Calculated properties

atomic F adsorbed on amorphous SiO2 with 4.1 OH per nm², coverage 0.69 per nm² | rev-vdW-DF2//r2SCAN+rVV10 (remark: the same calculation in r2SCAN+rVV10 missed its lab check; one small patch, and a learned potential made the glass; the surface is metastable, as it has a lower form; a bond of the surface opens) | binding energy to the surface (negative if bound): -2.09 eV | adsorption energy E_ads, with ½ E(F2) as the adsorbate reference: -0.91 eV
HfSiO4 [I41/amd], complex formed by F replacing O and H in an interstitial position, minimum-energy configuration at every charge state | DFT (r2SCAN) (remark: the pair may not be bound; not checked against measurements) | relaxation volume (charge state +2, electron reservoir at the VBM): 3.4 Å³ | relaxation volume in charge state +2 with the Fermi level at the conduction band minimum: 11.4 Å³ | ∂E^f/∂ε_biax, (001) plane, tensile ε > 0, q = +2, EF = VBM: -56 meV/% | strain derivative of the defect formation energy for uniaxial stress along [100] (tensile strain positive), charge state +2, EF at the VBM, minimum over defect orientations: -27 meV/% | max ∂E_form/∂ε for [100] uniaxial stress, tension positive, maximum taken over orientations, charge state q = +2, εF = VBM: -26 meV/%